r2SCAN with spin–orbit coupling gives Mn₂K₃Cl₂F₅ (space group I4/mmm, #139) a MAE/V of -0.034 MJ/m³ and a MCA energy of -0.023 meV per magnetic atom.